{"compound": "MoCu", "space_group": "Pm-3m", "method": "RPA@r2SCAN", "energy difference ΔE with respect to the Pmma phase [meV/atom]": 258.7}